Computed values

tungsten ditelluride (WTe2) [Pmn2_1] by LDA → average DOS within approximately ±0.4 eV of the Fermi level 0.288 states/eV per atom
MoCo [P-6m2], on the lattice of MoRu by PBE → average DOS within approximately ±0.2 eV of the Fermi level 1.229 states/eV per atom, average electron speed at the Fermi level 3.310 10⁵ m/s, degree of spin polarisation around EF -15.55 %, max. atomic spin moment ms 1.121 Bohr magnetons
Co2Pt5IrSi8 [Cm] by PBEsol → heat of formation -0.7 eV per atom
Mn [Im-3m] by PBE (remark: not the ground state) → average DOS within approximately ±0.2 eV of the Fermi level 2.057 states/eV per atom, average electron speed at the Fermi level 2.616 10⁵ m/s, degree of spin polarisation around EF 52.02 %, G_VRH 57.60 GPa, Young's modulus E in the Hill approximation 160.5 GPa, elastic constant C11 265.6 GPa; vs experimental value: Mn (cubic): Young's modulus 198 GPa; Mn (α, complex cubic, I-43m): shear modulus 77.6 GPa